DFT results

Formula, System, Theory, ΔE relative to R3m [meV per atom]
4H-SiC, started as P63mc, PET-MAD-S 1.6 (machine-learned potential), 1.97